Simulation summary

InB3N2P2, two-dimensional crystal | PET-OMat-S (machine-learned potential) | average two-dimensional elastic modulus E2D: 95.70 N/m
cadmium(II) iodide, two-dimensional crystal | GGA-PBEsol | average two-dimensional elastic modulus E2D: 24.68 N/m
cadmium(II) chloride, two-dimensional crystal | GGA-PBEsol | average two-dimensional elastic modulus E2D: 27.20 N/m
MoSeTe, sheet | WC | average two-dimensional elastic modulus E2D: 96.96 N/m
PbFBr, sheet | PET-OMAD-S (machine-learned potential) | average two-dimensional elastic modulus E2D: 43.86 N/m
zinc indium selenide, two-dimensional crystal | r²SCAN (remark: doubtful: the smearing may have much effect on the result) | average two-dimensional elastic modulus E2D: 84.43 N/m
hafnia, two-dimensional crystal | PET-OMAD-S (machine-learned potential) | average two-dimensional elastic modulus E2D: 156.1 N/m
bismuth oxide fluoride, two-dimensional crystal | SevenNet-0 (machine-learned potential) | average two-dimensional elastic modulus E2D: 84.07 N/m
bismuth oxide bromide, two-dimensional crystal | GGA-PBEsol | average two-dimensional elastic modulus E2D: 87.35 N/m
zirconium nitride iodide, two-dimensional crystal | MACE-MPA-0 (machine-learned potential) | average two-dimensional elastic modulus E2D: 106.9 N/m
zirconium diselenide, two-dimensional crystal | GGA-PBEsol | average two-dimensional elastic modulus E2D: 64.58 N/m